Calculated properties

- bare β-Si3N4(10-10), Cl atom (in Cl2Zr; bonded to Zr) of reacted ZrCl4 (split into Cl2Zr (on N and Si) and 2 × Cl (on Si)), coverage 0.76 per nm²: HSE06 ΔSCF on r2SCAN+rVV10 geometries (remark: its lab check passed, but had no case like this; other products may be lower) Cl 2p3/2 BE (vs. E_vac of the adsorbate-free surface, one-point calibration to experiment) 205.09 eV
- HfO2 (amorphous, 6.7 surface F per nm²), Cl atom (bonded to Hf of the surface) of reacted HCl (split into Cl (on Hf) and H (on O)), coverage 0.84 per nm²: HSE06 ΔSCF on r2SCAN+rVV10 geometries (remark: its lab check passed, but had no case like this; one small patch, and a learned potential made the glass; the surface is metastable, as it has a lower form; other products may be lower) Cl 2p3/2 BE (vs. E_vac of the adsorbate-free surface, one-point calibration to experiment) 203.36 eV